BaC₄O₄ (space group I4/mcm)
functional: r2SCAN+rVV10
STH level depth: 1.24 eV
EST (hole): 0.532 eV

Sn₂Ca₃O₇ (space group Cmc2₁)
functional: r2SCAN
STH level depth: 1.86 eV
EST (hole): 0.79 eV
depth of the self-trapped hole level on O: 1.86 eV